Simulation summary

| formula | space group | method | result |
|---|---|---|---|
| TiPt₁₂Ga₃ | P4/mmm, No. 123 | r2SCAN | (ρλ)_max (worst transport axis) 17.4 ×10⁻¹⁶ Ω m² |
| RbVO2(HPO4) | Pbca | r2SCAN | formation energy from the elements -2.3 eV per atom |
| BaAs₂O₆ | C2/c, No. 15 | r2SCAN | shear elastic modulus 36.4 GPa; Young's modulus E 93.0 GPa; Poisson's ratio ν 0.28; calculated density 4.96 g/cm^3; bulk modulus of elasticity 65.9 GPa; Ranganathan–Ostoja-Starzewski anisotropy index 0.62 |
| ScNi₉Sb₂ | P4/mmm, No. 123 | r2SCAN | ε2^inter(0.5 eV) 55; ε2^inter(0.75 eV) 66; ε2^inter(1 eV) 49; ε2^inter(1.25 eV) 48; ε2^inter(1.5 eV) 41; ε2^inter(2 eV) 23 |
| Cs2Co3RhF12 | C2/m | r2SCAN+U | magnetic polarization J 0.12 T; spin polarisation P(EF) 3 % |
| MgZn₂Sb₂ | P-3m1, No. 164 | r2SCAN | CIELAB lightness L* 76; CIE a* 1; colour coordinate b* -6; C* value in CIELAB color space 7 |
| MgPt₅Sb | P4/mmm, No. 123 | r2SCAN | magnesium electric field gradient (Vzz) -0.16 ×10²¹ V/m²; Mg-site field-gradient asymmetry parameter 0.00; magnitude of CQ(Mg) 0.775 MHz; highest pure quadrupole resonance frequency of magnesium 0.232 MHz; antimony electric field gradient (Vzz) -1.15 ×10²¹ V/m²; Sb-site field-gradient asymmetry parameter 0.00 |
| Mg₂Rh₅BeB₂ | P4/mbm, No. 127 | r2SCAN | mean atomic volume 12 Å³/atom |